DFT results

- Ba<sub>x</sub>Sr<sub>1−x</sub>O (x = 0.108) [Fm-3m, no. 225], chemically disordered alloy: hybrid DFT (HSE06) computed VBM–CBM gap 4.53 eV
- (Ba<sub>x</sub>Sr<sub>1−x</sub>)<sub>2</sub>In<sub>2</sub>O<sub>5</sub> (x = 0.75) [Ima2, no. 46], chemically disordered alloy: hybrid DFT (HSE06) computed VBM–CBM gap 2.24 eV
- Sr<sub>2</sub>V<sub>0.267</sub>Fe<sub>0.733</sub>O<sub>4</sub> [I4/mmm, no. 139], chemically disordered alloy: hybrid DFT (HSE06) computed VBM–CBM gap 0.79 eV
- (Bi<sub>x</sub>Sb<sub>1−x</sub>)<sub>2</sub>S<sub>3</sub> (x = 0.625) [Pnma, no. 62], chemically disordered alloy: hybrid DFT (HSE06) computed VBM–CBM gap 1.95 eV
- monoclinic tungsten diarsenide [C2/m, no. 12]: DFT (r2SCAN) computed VBM–CBM gap 0.00 eV
- In0.5Sc0.5TaO4 [P2/c], random alloy: hybrid DFT (HSE06) computed VBM–CBM gap 5.52 eV
- SrMo<sub>x</sub>Ge<sub>1−x</sub>O<sub>3</sub> (x = 0.25) [Pm-3m, no. 221], chemically disordered alloy: hybrid DFT (HSE06) computed VBM–CBM gap 1.17 eV
- Ba<sub>4</sub>Nb<sub>0.25</sub>Ta<sub>1.75</sub>O<sub>9</sub> [P6<sub>3</sub>/m, no. 176], chemically disordered alloy: hybrid DFT (HSE06) computed VBM–CBM gap 5.51 eV
- Hg<sub>x</sub>Zn<sub>1−x</sub>Te (x = 0.886) [F-43m, no. 216], chemically disordered alloy: hybrid DFT (HSE06) computed VBM–CBM gap 0.16 eV
- anatase titanium dioxide [I4<sub>1</sub>/amd, no. 141]: DFT (r2SCAN) computed VBM–CBM gap 2.53 eV; vs observed: band gap = 3.3 eV (anatase, approximate value)
- Ga<sub>x</sub>Mo<sub>1−x</sub>As (x = 0.933) [F-43m, no. 216], chemically disordered alloy: hybrid DFT (HSE06) computed VBM–CBM gap 0.39 eV
- hexagonal MgCo<sub>6</sub>P<sub>4</sub> [P-6m2, no. 187]: DFT (r2SCAN) computed VBM–CBM gap 0.00 eV
- Sc<sub>2</sub>Ge<sub>0.2</sub>Si<sub>1.8</sub>O<sub>7</sub> [C2/m, no. 12], chemically disordered alloy: hybrid DFT (HSE06) computed VBM–CBM gap 6.40 eV
- La<sub>x</sub>Y<sub>1−x</sub>NbO<sub>4</sub> (x = 0.1) [C2/c, no. 15], chemically disordered alloy: hybrid DFT (HSE06) computed VBM–CBM gap 5.25 eV
- orthorhombic Ag<sub>2</sub>CoScF<sub>7</sub> [Imma, no. 74]: r2SCAN+U computed VBM–CBM gap 2.10 eV
- cubic Ni<sub>21</sub>Sn<sub>2</sub>P<sub>6</sub> [Fm-3m, no. 225]: DFT (r2SCAN) computed VBM–CBM gap 0.00 eV